Relaxed structures from a DFT study of W at the Σ9 (221)[1-10] symmetric tilt grain boundary in fcc Ir

They can include metastable forms and reference structures, such as a clean host or a free molecule. Learned potentials proposed many of the starting structures, and made any amorphous part.

A periodic cell (Ir151W), relaxed in r2SCAN with the first 24 atoms held:
152
Lattice="5.4376 8.1564 0 -5.4376 8.1564 0 0 0 24.9579" pbc="T T T"
Ir -3.399 6.175 0.545
Ir -0.68 6.175 0.545
Ir 2.039 6.175 0.545
Ir -0.68 14.331 0.545
Ir -4.758 8.354 1.165
Ir -2.039 8.355 1.165
Ir 0.68 8.355 1.165
Ir 3.399 8.355 1.165
Ir -0.68 2.534 1.722
Ir -3.399 10.689 1.722
Ir -0.68 10.69 1.722
Ir 2.039 10.69 1.722
Ir -2.039 6.612 23.236
Ir 0.68 6.612 23.236
Ir 3.399 6.612 23.236
Ir 0.68 14.768 23.236
Ir -0.68 4.277 23.792
Ir 2.039 4.277 23.792
Ir -0.68 12.433 23.792
Ir 2.039 12.433 23.792
Ir 0.68 2.096 24.413
Ir -2.039 10.253 24.413
Ir 0.68 10.253 24.413
Ir 3.399 10.253 24.413
Ir -2.039 4.755 2.403
Ir 0.68 4.754 2.396
Ir -2.039 12.912 2.406
Ir 0.679 12.909 2.397
Ir -3.401 7.018 3.056
Ir -0.677 7.018 3.054
Ir 2.04 7.022 3.054
Ir -0.68 15.179 3.054
Ir 0.682 1.139 3.681
Ir -2.039 9.294 3.662
Ir 0.678 9.296 3.681
Ir 3.398 9.296 3.678
Ir -0.678 3.394 4.308
Ir 2.04 3.395 4.308
Ir -0.682 11.551 4.308
Ir 2.038 11.551 4.308
Ir -2.039 5.663 4.979
Ir 0.671 5.67 4.955
Ir 3.397 5.656 4.979
Ir 0.687 13.826 4.954
Ir -3.396 7.945 5.605
Ir -0.681 7.945 5.605
Ir 2.036 7.943 5.606
Ir 4.761 7.942 5.606
Ir 0.682 2.034 6.239
Ir -2.038 10.199 6.248
Ir 0.679 10.19 6.239
Ir 3.399 10.191 6.244
Ir -0.677 4.277 6.878
Ir 2.05 4.271 6.89
Ir -0.69 12.428 6.889
Ir 2.037 12.434 6.879
Ir 0.691 6.54 7.495
Ir -2.039 6.563 7.505
Ir 3.4 6.569 7.504
Ir 0.671 14.697 7.497
Ir -0.694 8.85 8.172
Ir 2.034 8.833 8.173
Ir 4.764 8.834 8.174
Ir -3.382 8.85 8.173
Ir 0.7 2.931 8.8
Ir 0.66 11.089 8.8
Ir 3.399 11.088 8.807
W -2.04 11.074 8.868
Ir -3.404 5.207 9.421
Ir -0.675 5.207 9.421
Ir 2.047 5.201 9.417
Ir -0.688 13.357 9.416
Ir -4.752 7.486 10.074
Ir -2.039 7.465 10.073
Ir 0.674 7.485 10.074
Ir 3.398 7.476 10.067
Ir -0.683 1.536 10.763
Ir -3.392 9.681 10.752
Ir -0.686 9.681 10.753
Ir 2.042 9.694 10.763
Ir -2.039 3.879 11.305
Ir 0.683 3.885 11.322
Ir -2.039 12.024 11.321
Ir 0.675 12.042 11.323
Ir -3.401 6.06 11.931
Ir -0.678 6.06 11.931
Ir 2.04 6.066 11.933
Ir -0.683 14.223 11.933
Ir 0.679 1.994 13.027
Ir -2.039 10.132 13.029
Ir 3.399 10.148 13.026
Ir 0.681 10.151 13.027
Ir -3.401 7.962 13.644
Ir -0.678 7.962 13.643
Ir 2.039 7.968 13.641
Ir 4.757 7.969 13.641
Ir -2.041 5.628 14.2
Ir 0.679 5.625 14.199
Ir 3.396 5.634 14.205
Ir 0.676 13.781 14.198
Ir -0.68 3.406 14.886
Ir 2.04 3.403 14.881
Ir -0.684 11.56 14.881
Ir 2.037 11.562 14.887
Ir 0.679 1.138 15.535
Ir -2.04 9.291 15.537
Ir 0.678 9.294 15.535
Ir 3.397 9.296 15.535
Ir -3.399 7.018 16.158
Ir -0.68 7.018 16.158
Ir 2.038 7.021 16.157
Ir -0.679 15.178 16.157
Ir -2.04 4.763 16.783
Ir 0.681 4.764 16.785
Ir -2.039 12.922 16.784
Ir 0.678 12.92 16.785
Ir -0.68 2.495 17.455
Ir -3.399 10.652 17.455
Ir -0.681 10.652 17.455
Ir 2.039 10.652 17.455
Ir -4.758 8.366 18.082
Ir -2.04 8.365 18.082
Ir 0.679 8.366 18.082
Ir 3.398 8.366 18.082
Ir -3.399 6.12 18.719
Ir -0.68 6.12 18.719
Ir 2.039 6.12 18.718
Ir -0.68 14.277 18.719
Ir -2.04 3.875 19.355
Ir 0.68 3.874 19.355
Ir -2.039 12.03 19.356
Ir 0.679 12.03 19.355
Ir -0.68 1.588 19.982
Ir -3.399 9.745 19.982
Ir -0.68 9.745 19.982
Ir 2.039 9.745 19.982
Ir -4.759 7.477 20.654
Ir -2.04 7.476 20.652
Ir 0.68 7.477 20.654
Ir 3.398 7.477 20.653
Ir -3.4 5.221 21.28
Ir -0.68 5.221 21.279
Ir 2.039 5.221 21.279
Ir -0.681 13.377 21.279
Ir 0.68 2.946 21.902
Ir -2.039 11.102 21.902
Ir 0.68 11.102 21.901
Ir 3.399 11.102 21.902
Ir -3.397 8.837 22.555
Ir -0.68 8.837 22.554
Ir 2.04 8.837 22.555
Ir 4.759 8.837 22.554

A periodic cell (Ir151W), relaxed in r2SCAN with the first 24 atoms held:
152
Lattice="5.4376 8.1564 0 -5.4376 8.1564 0 0 0 24.9579" pbc="T T T"
Ir -3.399 6.175 0.545
Ir -0.68 6.175 0.545
Ir 2.039 6.175 0.545
Ir -0.68 14.331 0.545
Ir -4.758 8.354 1.165
Ir -2.039 8.355 1.165
Ir 0.68 8.355 1.165
Ir 3.399 8.355 1.165
Ir -0.68 2.534 1.722
Ir -3.399 10.689 1.722
Ir -0.68 10.69 1.722
Ir 2.039 10.69 1.722
Ir -2.039 6.612 23.236
Ir 0.68 6.612 23.236
Ir 3.399 6.612 23.236
Ir 0.68 14.768 23.236
Ir -0.68 4.277 23.792
Ir 2.039 4.277 23.792
Ir -0.68 12.433 23.792
Ir 2.039 12.433 23.792
Ir 0.68 2.096 24.413
Ir -2.039 10.253 24.413
Ir 0.68 10.253 24.413
Ir 3.399 10.253 24.413
Ir -2.04 4.755 2.401
Ir 0.68 4.756 2.398
Ir -2.04 12.912 2.403
Ir 0.678 12.912 2.398
Ir -3.399 7.018 3.054
Ir -0.678 7.018 3.054
Ir 2.04 7.02 3.056
Ir -0.68 15.177 3.056
Ir 0.678 1.141 3.674
Ir -2.04 9.291 3.683
Ir 0.681 9.298 3.675
Ir 3.398 9.297 3.677
Ir -0.679 3.396 4.304
Ir 2.038 3.397 4.304
Ir -0.68 11.554 4.304
Ir 2.037 11.553 4.304
Ir -2.04 5.662 4.971
Ir 0.68 5.66 4.971
Ir 3.397 5.661 4.982
Ir 0.677 13.816 4.971
Ir -3.401 7.947 5.601
Ir -0.677 7.948 5.6
Ir 2.041 7.949 5.602
Ir 4.757 7.948 5.602
Ir 0.683 2.04 6.238
Ir -2.039 10.192 6.217
Ir 0.676 10.196 6.238
Ir 3.398 10.195 6.238
Ir -0.678 4.285 6.875
Ir 2.042 4.281 6.887
Ir -0.684 12.438 6.888
Ir 2.036 12.441 6.875
Ir -2.038 6.574 7.499
Ir 0.671 6.577 7.487
Ir 3.4 6.563 7.509
Ir 0.69 14.734 7.487
Ir -3.391 8.85 8.17
Ir -0.686 8.849 8.17
Ir 2.037 8.836 8.171
Ir 4.761 8.837 8.172
Ir 0.68 2.935 8.801
Ir 0.679 11.092 8.801
Ir 3.398 11.09 8.807
Ir -2.04 11.101 8.876
Ir -3.401 5.213 9.414
Ir -0.679 5.212 9.413
Ir 2.053 5.192 9.449
Ir -0.695 13.349 9.451
Ir -4.754 7.467 10.05
Ir -2.039 7.478 10.07
Ir 0.675 7.467 10.05
Ir 3.399 7.481 10.075
Ir -0.677 1.537 10.763
Ir -3.407 9.704 10.755
Ir -0.671 9.703 10.757
Ir 2.038 9.693 10.762
Ir -2.04 3.883 11.324
Ir 0.675 3.864 11.297
Ir 0.684 12.021 11.297
W -2.04 12.136 11.426
Ir -3.397 6.06 11.923
Ir -0.682 6.06 11.923
Ir 2.006 6.097 11.931
Ir -0.648 14.254 11.932
Ir 0.686 1.973 13.026
Ir -2.038 10.131 13.009
Ir 0.675 10.129 13.026
Ir 3.399 10.135 13.029
Ir -3.404 7.942 13.652
Ir -0.675 7.942 13.652
Ir 2.046 7.968 13.665
Ir 4.751 7.968 13.666
Ir -2.041 5.613 14.191
Ir 0.673 5.625 14.207
Ir 3.397 5.596 14.154
Ir 0.683 13.78 14.205
Ir -0.679 3.396 14.884
Ir 2.04 3.396 14.876
Ir -0.683 11.553 14.877
Ir 2.036 11.552 14.886
Ir 0.681 1.131 15.538
Ir -2.04 9.28 15.536
Ir 0.676 9.287 15.538
Ir 3.398 9.3 15.555
Ir -3.398 7.01 16.16
Ir -0.68 7.01 16.159
Ir 2.041 7.01 16.159
Ir -0.682 15.166 16.159
Ir -2.039 4.756 16.786
Ir 0.682 4.758 16.785
Ir -2.039 12.917 16.779
Ir 0.677 12.914 16.785
Ir -0.678 2.491 17.457
Ir -3.397 10.649 17.452
Ir -0.681 10.649 17.452
Ir 2.037 10.647 17.457
Ir -4.757 8.36 18.083
Ir -2.04 8.361 18.082
Ir 0.678 8.361 18.083
Ir 3.398 8.36 18.085
Ir -3.399 6.114 18.72
Ir -0.68 6.115 18.72
Ir 2.039 6.116 18.72
Ir -0.68 14.272 18.72
Ir -2.039 3.871 19.358
Ir 0.68 3.871 19.357
Ir -2.039 12.028 19.354
Ir 0.679 12.027 19.357
Ir -0.68 1.585 19.984
Ir -3.4 9.741 19.98
Ir -0.679 9.741 19.98
Ir 2.039 9.742 19.984
Ir -4.758 7.474 20.654
Ir -2.04 7.474 20.652
Ir 0.679 7.474 20.654
Ir 3.398 7.474 20.654
Ir -3.4 5.218 21.28
Ir -0.68 5.218 21.28
Ir 2.039 5.219 21.281
Ir -0.681 13.375 21.282
Ir 0.68 2.943 21.902
Ir -2.039 11.1 21.899
Ir 0.68 11.099 21.901
Ir 3.399 11.1 21.902
Ir -3.397 8.835 22.554
Ir -0.679 8.835 22.554
Ir 2.04 8.835 22.556
Ir 4.759 8.835 22.555

A periodic cell (Ir151W), relaxed in r2SCAN with the first 24 atoms held:
152
Lattice="5.4376 8.1564 0 -5.4376 8.1564 0 0 0 24.9579" pbc="T T T"
Ir -3.399 6.175 0.545
Ir -0.68 6.175 0.545
Ir 2.039 6.175 0.545
Ir -0.68 14.331 0.545
Ir -4.758 8.354 1.165
Ir -2.039 8.355 1.165
Ir 0.68 8.355 1.165
Ir 3.399 8.355 1.165
Ir -0.68 2.534 1.722
Ir -3.399 10.689 1.722
Ir -0.68 10.69 1.722
Ir 2.039 10.69 1.722
Ir -2.039 6.612 23.236
Ir 0.68 6.612 23.236
Ir 3.399 6.612 23.236
Ir 0.68 14.768 23.236
Ir -0.68 4.277 23.792
Ir 2.039 4.277 23.792
Ir -0.68 12.433 23.792
Ir 2.039 12.433 23.792
Ir 0.68 2.096 24.413
Ir -2.039 10.253 24.413
Ir 0.68 10.253 24.413
Ir 3.399 10.253 24.413
Ir -2.04 4.757 2.402
Ir 0.68 4.757 2.403
Ir -2.04 12.915 2.401
Ir 0.679 12.914 2.401
Ir -3.398 7.021 3.053
Ir -0.679 7.023 3.055
Ir 2.04 7.021 3.053
Ir -0.679 15.177 3.058
Ir 0.677 1.143 3.676
Ir -2.041 9.299 3.679
Ir 0.681 9.299 3.679
Ir 3.4 9.298 3.676
Ir -0.681 3.398 4.305
Ir 2.039 3.398 4.306
Ir -0.681 11.548 4.288
Ir 2.038 11.555 4.306
Ir -2.042 5.667 4.975
Ir 0.68 5.667 4.975
Ir 3.398 5.666 4.973
Ir 0.678 13.823 4.974
Ir 4.758 7.947 5.604
Ir -3.388 7.962 5.585
Ir -0.68 7.955 5.605
Ir 2.029 7.963 5.586
Ir 0.682 2.037 6.243
Ir -2.037 10.2 6.243
Ir 0.678 10.199 6.242
Ir 3.396 10.193 6.242
Ir -0.679 4.287 6.877
Ir 2.038 4.285 6.874
Ir 2.04 12.442 6.875
Ir -0.68 12.457 6.895
Ir -2.04 6.573 7.499
Ir 0.682 6.572 7.499
Ir 3.408 6.559 7.516
Ir 0.672 14.717 7.516
Ir -3.411 8.816 8.169
Ir -0.679 8.842 8.177
Ir 2.051 8.815 8.169
Ir 4.758 8.841 8.175
Ir 0.682 2.934 8.804
Ir -2.032 11.11 8.804
Ir 0.672 11.11 8.803
Ir 3.395 11.09 8.803
Ir -3.416 5.219 9.422
Ir -0.681 5.214 9.417
Ir 2.055 5.218 9.423
W -0.68 13.343 9.455
Ir -4.77 7.459 10.066
Ir -2.041 7.484 10.07
Ir 0.681 7.484 10.069
Ir 3.409 7.46 10.066
Ir -0.68 1.534 10.764
Ir -3.39 9.722 10.756
Ir -0.68 9.712 10.76
Ir 2.03 9.722 10.756
Ir -2.033 3.886 11.309
Ir 0.67 3.886 11.311
Ir -2.063 12.044 11.321
Ir 0.702 12.044 11.32
Ir -3.398 6.063 11.933
Ir -0.681 6.063 11.925
Ir 2.037 6.062 11.934
Ir -0.68 14.2 11.956
Ir 0.686 1.984 13.024
Ir -2.026 10.12 13.029
Ir 0.668 10.121 13.03
Ir 3.393 10.14 13.024
Ir -3.401 7.957 13.647
Ir 2.04 7.957 13.646
Ir 4.758 7.971 13.642
Ir -0.68 7.939 13.655
Ir -2.039 5.617 14.2
Ir 0.675 5.617 14.199
Ir 3.391 5.62 14.207
Ir 0.682 13.776 14.207
Ir -0.681 3.395 14.884
Ir 2.04 3.394 14.881
Ir -0.681 11.549 14.886
Ir 2.036 11.55 14.881
Ir 0.679 1.133 15.537
Ir -2.041 9.284 15.54
Ir 0.679 9.283 15.54
Ir 3.397 9.289 15.537
Ir -3.4 7.013 16.159
Ir -0.68 7.01 16.162
Ir 2.04 7.013 16.159
Ir -0.68 15.17 16.153
Ir -2.041 4.756 16.785
Ir 0.68 4.756 16.785
Ir -2.038 12.913 16.784
Ir 0.677 12.913 16.783
Ir -0.68 2.49 17.457
Ir -3.399 10.646 17.456
Ir -0.68 10.645 17.456
Ir 2.038 10.646 17.456
Ir -4.759 8.361 18.081
Ir -2.04 8.36 18.083
Ir 0.679 8.36 18.084
Ir 3.398 8.361 18.081
Ir -3.399 6.115 18.719
Ir -0.68 6.113 18.719
Ir 2.039 6.115 18.719
Ir -0.68 14.272 18.719
Ir -2.04 3.87 19.356
Ir 0.679 3.87 19.356
Ir -2.039 12.026 19.356
Ir 0.679 12.026 19.356
Ir -0.68 1.584 19.983
Ir -3.399 9.741 19.983
Ir -0.68 9.741 19.983
Ir 2.039 9.741 19.983
Ir -4.759 7.474 20.654
Ir -2.04 7.473 20.654
Ir 0.679 7.473 20.654
Ir 3.398 7.474 20.654
Ir -3.4 5.218 21.28
Ir -0.681 5.218 21.281
Ir 2.039 5.218 21.28
Ir -0.68 13.374 21.279
Ir 0.68 2.943 21.902
Ir -2.039 11.099 21.902
Ir 0.68 11.099 21.902
Ir 3.399 11.1 21.902
Ir -3.398 8.835 22.554
Ir -0.679 8.835 22.556
Ir 2.04 8.835 22.554
Ir 4.758 8.835 22.555

A periodic cell (Ir151W), relaxed in r2SCAN with the first 24 atoms held:
152
Lattice="5.4376 8.1564 0 -5.4376 8.1564 0 0 0 24.9579" pbc="T T T"
Ir -3.399 6.175 0.545
Ir -0.68 6.175 0.545
Ir 2.039 6.175 0.545
Ir -0.68 14.331 0.545
Ir -4.758 8.354 1.165
Ir -2.039 8.355 1.165
Ir 0.68 8.355 1.165
Ir 3.399 8.355 1.165
Ir -0.68 2.534 1.722
Ir -3.399 10.689 1.722
Ir -0.68 10.69 1.722
Ir 2.039 10.69 1.722
Ir -2.039 6.612 23.236
Ir 0.68 6.612 23.236
Ir 3.399 6.612 23.236
Ir 0.68 14.768 23.236
Ir -0.68 4.277 23.792
Ir 2.039 4.277 23.792
Ir -0.68 12.433 23.792
Ir 2.039 12.433 23.792
Ir 0.68 2.096 24.413
Ir -2.039 10.253 24.413
Ir 0.68 10.253 24.413
Ir 3.399 10.253 24.413
Ir -2.039 4.756 2.404
Ir 0.68 4.755 2.403
Ir -2.039 12.908 2.41
Ir 0.68 12.913 2.402
Ir -3.398 7.021 3.057
Ir -0.68 7.021 3.057
Ir 2.04 7.021 3.057
Ir -0.68 15.177 3.057
Ir 0.679 1.135 3.676
Ir -2.039 9.294 3.68
Ir 0.681 9.291 3.676
Ir 3.399 9.294 3.683
Ir -0.681 3.393 4.305
Ir 2.035 3.391 4.308
Ir -0.677 11.548 4.307
Ir 2.04 11.549 4.305
Ir 3.398 5.652 4.947
Ir -2.04 5.661 4.977
Ir 0.682 5.663 4.978
Ir 0.676 13.818 4.978
Ir -3.399 7.946 5.605
Ir -0.678 7.945 5.605
Ir 2.041 7.943 5.61
Ir 4.756 7.942 5.609
Ir 0.69 2.043 6.222
Ir -2.039 10.193 6.245
Ir 0.669 10.2 6.223
Ir 3.399 10.188 6.241
Ir -0.677 4.276 6.881
Ir 2.044 4.287 6.883
Ir -0.684 12.443 6.882
Ir 2.036 12.432 6.881
Ir -2.038 6.562 7.509
Ir 0.678 6.561 7.504
Ir 3.4 6.587 7.545
Ir 0.683 14.717 7.504
Ir -3.401 8.828 8.175
Ir -0.676 8.828 8.176
Ir 2.049 8.82 8.192
Ir 4.749 8.821 8.193
Ir 0.673 2.911 8.797
Ir -2.039 11.079 8.802
Ir 0.686 11.066 8.797
Ir 3.398 11.086 8.801
Ir -3.401 5.2 9.424
Ir -0.677 5.199 9.424
Ir 2.054 5.22 9.426
Ir -0.694 13.376 9.424
Ir -4.757 7.463 10.075
Ir -2.039 7.466 10.078
Ir 0.679 7.462 10.075
W 3.399 7.474 10.108
Ir -0.689 1.525 10.763
Ir -3.402 9.683 10.759
Ir -0.674 9.684 10.759
Ir 2.049 9.681 10.764
Ir -2.039 3.872 11.308
Ir 0.685 3.879 11.306
Ir -2.039 12.018 11.304
Ir 0.675 12.036 11.305
Ir -3.401 6.045 11.938
Ir -0.678 6.046 11.938
Ir 2.054 6.022 11.945
Ir -0.696 14.179 11.944
Ir 0.684 1.995 13.024
Ir -2.038 10.145 13.025
Ir 0.677 10.152 13.024
Ir 3.4 10.155 13.034
Ir -3.4 7.965 13.636
Ir -0.679 7.965 13.637
Ir 2.044 7.969 13.628
Ir 4.752 7.968 13.629
Ir -2.041 5.634 14.207
Ir 0.672 5.641 14.224
Ir 3.397 5.631 14.214
Ir 0.684 13.798 14.224
Ir -0.68 3.407 14.884
Ir 2.037 3.405 14.884
Ir -0.68 11.561 14.884
Ir 2.037 11.563 14.884
Ir 0.677 1.138 15.532
Ir -2.04 9.296 15.534
Ir 0.681 9.294 15.531
Ir 3.397 9.296 15.535
Ir -3.397 7.025 16.16
Ir -0.682 7.026 16.16
Ir 2.039 7.024 16.156
Ir -0.68 15.18 16.156
Ir -2.039 4.765 16.786
Ir 0.679 4.766 16.786
Ir -2.039 12.921 16.786
Ir 0.68 12.922 16.786
Ir -0.68 2.496 17.455
Ir -3.399 10.652 17.454
Ir -0.68 10.652 17.454
Ir 2.039 10.653 17.455
Ir -4.759 8.369 18.083
Ir -2.04 8.368 18.082
Ir 0.679 8.369 18.083
Ir 3.398 8.369 18.084
Ir -3.399 6.122 18.72
Ir -0.68 6.122 18.719
Ir 2.039 6.123 18.719
Ir -0.681 14.279 18.718
Ir -2.039 3.876 19.356
Ir 0.679 3.876 19.355
Ir -2.039 12.031 19.356
Ir 0.68 12.032 19.355
Ir -0.68 1.59 19.983
Ir -3.399 9.747 19.983
Ir -0.68 9.747 19.983
Ir 2.038 9.747 19.983
Ir -4.758 7.479 20.654
Ir -2.04 7.479 20.654
Ir 0.679 7.479 20.654
Ir 3.398 7.478 20.654
Ir -3.4 5.222 21.279
Ir -0.68 5.222 21.28
Ir 2.038 5.221 21.278
Ir -0.681 13.378 21.279
Ir 0.68 2.946 21.903
Ir -2.039 11.102 21.902
Ir 0.68 11.103 21.903
Ir 3.399 11.103 21.902
Ir -3.398 8.837 22.555
Ir -0.679 8.837 22.555
Ir 2.039 8.837 22.555
Ir 4.759 8.837 22.555

A periodic cell (Ir151W), relaxed in r2SCAN with the first 24 atoms held:
152
Lattice="5.4376 8.1564 0 -5.4376 8.1564 0 0 0 24.9579" pbc="T T T"
Ir -3.399 6.175 0.545
Ir -0.68 6.175 0.545
Ir 2.039 6.175 0.545
Ir -0.68 14.331 0.545
Ir -4.758 8.354 1.165
Ir -2.039 8.355 1.165
Ir 0.68 8.355 1.165
Ir 3.399 8.355 1.165
Ir -0.68 2.534 1.722
Ir -3.399 10.689 1.722
Ir -0.68 10.69 1.722
Ir 2.039 10.69 1.722
Ir -2.039 6.612 23.236
Ir 0.68 6.612 23.236
Ir 3.399 6.612 23.236
Ir 0.68 14.768 23.236
Ir -0.68 4.277 23.792
Ir 2.039 4.277 23.792
Ir -0.68 12.433 23.792
Ir 2.039 12.433 23.792
Ir 0.68 2.096 24.413
Ir -2.039 10.253 24.413
Ir 0.68 10.253 24.413
Ir 3.399 10.253 24.413
Ir -2.041 4.754 2.4
Ir 0.681 4.754 2.4
Ir -2.039 12.912 2.403
Ir 0.679 12.911 2.403
Ir -3.399 7.02 3.056
Ir -0.679 7.014 3.061
Ir 2.041 7.021 3.055
Ir -0.68 15.179 3.054
Ir 0.68 1.14 3.678
Ir -2.04 9.298 3.678
Ir 0.681 9.298 3.678
Ir 3.398 9.297 3.678
Ir -0.68 3.394 4.303
Ir 2.04 3.393 4.304
Ir 2.037 11.55 4.304
Ir -0.68 11.551 4.311
Ir -2.041 5.662 4.971
Ir 0.679 5.662 4.971
Ir 3.401 5.662 4.977
Ir 0.676 13.819 4.976
Ir -3.398 7.948 5.604
Ir -0.679 7.944 5.58
Ir 2.039 7.948 5.604
Ir 4.758 7.948 5.602
Ir 0.682 2.039 6.242
Ir -2.039 10.195 6.246
Ir 0.68 10.196 6.246
Ir 3.397 10.195 6.241
Ir -0.68 4.285 6.877
Ir 2.028 4.294 6.857
Ir -0.68 12.432 6.889
Ir 2.05 12.45 6.857
Ir -2.035 6.568 7.502
Ir 0.677 6.567 7.501
Ir 3.396 6.564 7.506
Ir 0.684 14.721 7.506
Ir -3.395 8.833 8.172
Ir -0.678 8.847 8.176
Ir 2.038 8.833 8.172
Ir 4.759 8.839 8.175
Ir 0.684 2.935 8.801
Ir 3.394 11.092 8.8
Ir -2.022 11.063 8.858
Ir 0.661 11.062 8.858
Ir -3.412 5.183 9.415
Ir -0.68 5.211 9.422
Ir 2.052 5.182 9.415
Ir -0.68 13.367 9.42
Ir -4.754 7.476 10.072
Ir -2.039 7.488 10.075
Ir 0.681 7.488 10.074
Ir 3.395 7.476 10.073
Ir -0.68 1.545 10.758
Ir -3.404 9.696 10.759
W -0.679 9.659 10.787
Ir 2.045 9.696 10.759
Ir -2.042 3.888 11.313
Ir 0.682 3.888 11.314
Ir -2.031 12.053 11.324
Ir 0.672 12.053 11.323
Ir -3.394 6.077 11.929
Ir -0.68 6.067 11.927
Ir 2.034 6.077 11.929
Ir -0.68 14.233 11.931
Ir 0.685 1.982 13.024
Ir -2.046 10.124 13.017
Ir 0.687 10.124 13.017
Ir 3.395 10.139 13.024
Ir -0.68 7.972 13.624
Ir 4.757 7.964 13.647
Ir -3.403 7.958 13.653
Ir 2.041 7.959 13.652
Ir -2.038 5.625 14.195
Ir 0.674 5.625 14.195
Ir 3.397 5.616 14.196
Ir 0.677 13.772 14.196
Ir -0.681 3.402 14.883
Ir 2.028 3.411 14.894
Ir -0.681 11.552 14.878
Ir 2.047 11.567 14.894
Ir 0.68 1.137 15.537
Ir -2.037 9.289 15.534
Ir 0.675 9.29 15.533
Ir 3.396 9.294 15.536
Ir -3.399 7.015 16.158
Ir -0.68 7.012 16.16
Ir 2.039 7.015 16.158
Ir -0.68 15.171 16.157
Ir -2.04 4.761 16.786
Ir 0.68 4.761 16.786
Ir -2.038 12.916 16.784
Ir 0.677 12.916 16.784
Ir -0.68 2.492 17.456
Ir -3.398 10.647 17.456
Ir -0.68 10.647 17.451
Ir 2.038 10.648 17.456
Ir -4.759 8.362 18.082
Ir -2.04 8.362 18.082
Ir 0.679 8.362 18.082
Ir 3.397 8.362 18.082
Ir -3.398 6.118 18.72
Ir -0.68 6.115 18.717
Ir 2.038 6.118 18.72
Ir -0.68 14.274 18.72
Ir -2.041 3.871 19.357
Ir 0.68 3.871 19.356
Ir -2.039 12.028 19.356
Ir 0.679 12.028 19.355
Ir -0.68 1.586 19.982
Ir -3.399 9.743 19.983
Ir -0.68 9.742 19.981
Ir 2.039 9.743 19.983
Ir -4.758 7.475 20.654
Ir -2.041 7.475 20.655
Ir 0.68 7.475 20.654
Ir 3.398 7.475 20.654
Ir -3.4 5.219 21.281
Ir -0.68 5.22 21.277
Ir 2.039 5.219 21.281
Ir -0.68 13.375 21.279
Ir 0.68 2.944 21.902
Ir -2.039 11.1 21.901
Ir 0.68 11.1 21.901
Ir 3.399 11.1 21.901
Ir -3.398 8.836 22.555
Ir -0.679 8.836 22.553
Ir 2.04 8.836 22.555
Ir 4.759 8.836 22.554
